Simulation summary

- oxygen-vacancy–fluorine complex near the interface of an amorphous HfO2 film on amorphous InGaZnO4, 2.0 Å from interface 2 on the amorphous InGaZnO4 side: r²SCAN (remark: one site in one model; a nearby site is lower; a lower state of another sort isn't counted; a lower structure may be missing; not checked against measurements) detachment energy of fluorine as a free atom when the Fermi level lies at the valence band edge of amorphous InGaZnO4 3.16 eV, binding energy of F relative to a free F atom (positive if bound), Fermi level at midgap of amorphous InGaZnO4 3.92 eV, Eb(F) at EF = EC of a-InGaZnO4 (vs. free F atom, Eb > 0 means bound) 4.67 eV
- C on O's site with added F near the interface of amorphous Al2O3 on amorphous InGaZnO4, 1.2 Å into the amorphous InGaZnO4 from interface 1: r²SCAN (remark: one site in one model; a nearby site is lower; a lower state of another sort isn't counted; includes a wider rearrangement of the stack; an unsure charge correction; its depth differs with its charge; not checked against measurements) binding energy with respect to atomic F (positive = exothermic binding), q = +5 → +5 6.68 eV
- N_O + F near the interface of amorphous SiO2 on amorphous InGaZnO4, 1.3 Å from interface 1 on the amorphous InGaZnO4 side: r²SCAN (remark: one site in one model; includes a wider rearrangement of the stack; a lower state of another sort isn't counted; an unsure charge correction; its depth differs with its charge; not checked against measurements) binding energy with respect to atomic F (positive = exothermic binding), q = +5 → +5 2.96 eV, detachment energy of fluorine as a free atom when the Fermi level lies at the valence band edge of amorphous InGaZnO4 4.00 eV, binding energy of F relative to a free F atom (positive if bound), Fermi level at midgap of amorphous InGaZnO4 4.73 eV
- model 3 of an F-containing O vacancy near the interface of SiO2 on Si(001), 0.4 Å from interface 1 on the amorphous SiO2 side: r²SCAN (remark: one site in one model; not checked against measurements) binding energy with respect to atomic F (positive = exothermic binding), q = +1 → +1 7.56 eV, F binding energy with respect to the isolated atom, Fermi energy at the valence-band edge of Si (positive if binding is favourable) 4.88 eV
- oxygen-vacancy–fluorine complex near the interface of an amorphous HfO2 film on amorphous Al2O3, 1.9 Å from interface 1 on the amorphous HfO2 side: r²SCAN (remark: one site in one model; a nearby site is lower; a lower state of another sort isn't counted; not checked against measurements) binding energy with respect to atomic F (positive = exothermic binding), q = +1 → +1 7.31 eV
- interfacial N dangling bond backed by two Si and one Ga, with F added, in Si3N4 on the polar faces of Al0.25Ga0.75N, 1.1 Å into amorphous Si3N4 from interface 1 (metal-polar Al0.25Ga0.75N(0001)/Si3N4): HISS (remark: one site in one model; the site was built around H, so may be tight; a lower structure may be missing; a nearby site is lower; a lower state of another sort isn't counted; not checked against measurements) binding energy with respect to atomic F (positive = exothermic binding), q = 0 → 0 0.63 eV